Compound; Case; Theory; Remark; Result
chlorinated monoclinic HfO2(-111), with 2.3 terminal Cl and 6.9 bridging Cl per nm²; MoCl5 adsorbed, 1.31 nm² cell; r2SCAN+rVV10; includes the strain of a crowded layer; "shift in the slab cell's dipole moment caused by adsorption (positive end towards vacuum counted as positive) -0.33 e Å; ΔE_ZPE of adsorption 0.02 eV; ΔS_ads (harmonic, 250 °C, 1 bar) -177 J/(mol K)"
amorphous Si3N4 surface with 4.3 NH2 nm⁻² and 4.3 NH nm⁻²; bis(acetylacetonato)dioxomolybdenum adsorbed, 2.33 nm² of surface per supercell; r2SCAN+rVV10; "one patch of a glass that a learned potential made; the slab has a lower form"; "shift in the slab cell's dipole moment caused by adsorption (positive end towards vacuum counted as positive) 0.54 e Å; ΔE_ZPE of adsorption 0.04 eV; ΔS_ads (harmonic, 250 °C, 1 bar) -222 J/(mol K)"
non-crystalline TiO2 with 4.1 surface OH groups per square nanometer; "H2 adsorbed on a full inhibitor layer of butanethiol (bound by BuSH + OH* → C4H9S* + H2O; 2.7 per nm²), 1.46 nm² of surface per supercell"; r2SCAN+rVV10; one patch of a glass that a learned potential made; "shift in the slab cell's dipole moment caused by adsorption (positive end towards vacuum counted as positive) -0.01 e Å; ΔE_ZPE of adsorption 0.05 eV; ΔS_ads (harmonic, 250 °C, 1 bar) -74 J/(mol K)"
clean W(110); HfCl4 adsorbed, 1.13 nm² of surface per supercell; r2SCAN+rVV10; -; "shift in the slab cell's dipole moment caused by adsorption (positive end towards vacuum counted as positive) -0.13 e Å; work function change upon adsorption 0.20 eV; ΔE_ZPE of adsorption 0.02 eV; ΔS_ads (harmonic, 250 °C, 1 bar) -182 J/(mol K)"
bare TiN(100) surface; butanoic acid adsorbed, 1.16 nm² of surface per supercell; r2SCAN+rVV10; -; "shift in the slab cell's dipole moment caused by adsorption (positive end towards vacuum counted as positive) 0.26 e Å; work function change upon adsorption -0.43 eV; ΔE_ZPE of adsorption -0.02 eV; ΔS_ads (harmonic, 250 °C, 1 bar) -189 J/(mol K)"
Cu2O(100) with 5.6 bridging OH/nm² (model of native copper oxide); "H2O adsorbed on a full inhibitor layer of bis(dimethylamino)dimethylsilane (bound by SiMe2(NMe2)2 + H* → SiC4H12N* + C2H7N; 1.4 per nm²), 1.43 nm² of surface per supercell"; r2SCAN+rVV10; -; "shift in the slab cell's dipole moment caused by adsorption (positive end towards vacuum counted as positive) -0.13 e Å; ΔE_ZPE of adsorption 0.11 eV; ΔS_ads (harmonic, 250 °C, 1 bar) -144 J/(mol K)"
non-crystalline Al2O3 with 7.2 surface OH groups per square nanometer; "H2O adsorbed on a full inhibitor layer of (dimethylamino)trimethylsilane (bound by SiMe3(NMe2) + H* → SiC3H9* + C2H7N; 2.7 per nm²), 1.11 nm² of surface per supercell"; r2SCAN+rVV10; "one patch of a glass that a learned potential made; the slab has a lower form"; "shift in the slab cell's dipole moment caused by adsorption (positive end towards vacuum counted as positive) 0.25 e Å; ΔE_ZPE of adsorption 0.12 eV; ΔS_ads (harmonic, 250 °C, 1 bar) -156 J/(mol K)"
amorphous MoO3 with 4.1 OH per nm² (a model of molybdenum's native oxide); RuO4 adsorbed, 1.46 nm² cell; r2SCAN+rVV10; one patch of a glass that a learned potential made; "shift in the slab cell's dipole moment caused by adsorption (positive end towards vacuum counted as positive) 0.05 e Å; ΔE_ZPE of adsorption 0.02 eV; ΔS_ads (harmonic, 250 °C, 1 bar) -145 J/(mol K)"
hydroxylated m-ZrO2(-111) with 4.5 bridging OH/nm²; "H2 adsorbed on a full inhibitor layer of aniline (bound by aniline + OH* → C6H6N* + H2O; 2.3 per nm²), 1.33 nm² of surface per supercell"; r2SCAN+rVV10; -; "shift in the slab cell's dipole moment caused by adsorption (positive end towards vacuum counted as positive) 0.01 e Å; ΔE_ZPE of adsorption 0.06 eV; ΔS_ads (harmonic, 250 °C, 1 bar) -77 J/(mol K)"
clean Ru(0001); "H2O adsorbed on a full inhibitor layer of (dimethylamino)trimethylsilane (bound by SiMe3(NMe2) → SiC5H14N* + ½ H2; 1.9 per nm²), 1.57 nm² of surface per supercell"; r2SCAN+rVV10; -; "shift in the slab cell's dipole moment caused by adsorption (positive end towards vacuum counted as positive) 0.03 e Å; work function change upon adsorption -0.05 eV; ΔE_ZPE of adsorption 0.07 eV; ΔS_ads (harmonic, 250 °C, 1 bar) -140 J/(mol K)"
α-cristobalite SiO2(101) (Si-H coverage 4.9 nm⁻²); MoOCl4 adsorbed, 1.63 nm² of surface per supercell; r2SCAN+rVV10; -; "shift in the slab cell's dipole moment caused by adsorption (positive end towards vacuum counted as positive) -0.18 e Å; ΔE_ZPE of adsorption 0.01 eV; ΔS_ads (harmonic, 250 °C, 1 bar) -169 J/(mol K)"
H-capped silicon (100)-(2×1) surface, one H on each atom of the dimers; GeH4 adsorbed, 1.18 nm² of surface per supercell; r2SCAN+rVV10; -; "shift in the slab cell's dipole moment caused by adsorption (positive end towards vacuum counted as positive) 0.01 e Å; ΔE_ZPE of adsorption 0.03 eV; ΔS_ads (harmonic, 250 °C, 1 bar) -113 J/(mol K)"